Calculated properties

According to DFT (r2SCAN), monoclinic Ba3 Cu2 Ho2 O10 Pt1 (C2/m) has a shortest Cu–O bond length of 1.94 Å, a shortest Pt–O bond length of 2.01 Å, a shortest Ho–O bond length of 2.24 Å and a shortest Ba–O bond length of 2.50 Å. At the DFT (r2SCAN) level, orthorhombic Cl1 Dy1 O3 Se1 (Pnma) shows a shortest Se–O bond length of 1.67 Å, a shortest Dy–O bond length of 2.20 Å and a shortest Dy–Cl bond length of 2.72 Å.